When NH4In4Br5 [#35] is calculated with r2SCAN+rVV10, the density is 4.48 g/cm³ and the cohesive energy is 2.94 eV/atom.

We ran r2SCAN+U on CuGa2O4 (copper(II) gallate) [#141] and found that its largest atomic moment is 0.74 μB, its magnetisation is 0.00 T and its lead of parallel spins over the best other order is -4 meV per magnetic atom.

We ran DFT (r2SCAN) on Li2MgCrRe2B6P12 [Cmc21] and found that its lattice thermal conductivity in its best direction at 300 K by the Boltzmann equation in r2SCAN is 10.39 W/(m K).

When Ti4Nb3C2N5 [R-3m] is calculated with DFT (r2SCAN), the density is 6.56 g/cm³, the energy above competing phases is 49 meV/atom, the cohesive energy is 6.95 eV/atom and the states at Fermi level is 0.40 per eV per atom.

When Ba3NiO4 [#139] is calculated with hybrid DFT (HSE06), the computed least direct gap is 3.66 eV and the computed band gap with spin-orbit coupling is 3.49 eV.

When Ru4BeSi2 [#62] is calculated with DFT (r2SCAN), the highest zone-centre line's slope with pressure is 3.60 cm⁻¹ per GPa, the highest zone-centre line's Grüneisen parameter is 2.31, the highest Raman-active line's slope with pressure is 3.70 cm⁻¹ per GPa, the least Grüneisen parameter of a zone-centre line above 50 cm⁻¹ is 1.27, the bulk modulus under hydrostatic pressure is 264 GPa and the highest vibration at Γ, without the longitudinal shift is 412 cm⁻¹.

When K3AgAl4O8 [#19] (temperature: 300) is calculated with Boltzmann equation in r2SCAN+rVV10, the mean width of the phonons, as a share of their frequency, in r2SCAN with dispersion forces at 300 K is 4.3 % and the share of the lattice thermal conductivity that is tunnelling between modes in r2SCAN with dispersion forces at 300 K is 65 %.

We ran DFT (r2SCAN) on Zr4O7F [#44] and found that its largest atomic moment is 0.19 μB, its magnetisation is 0.04 T and its lead of parallel spins over the best other order is -5 meV per magnetic atom.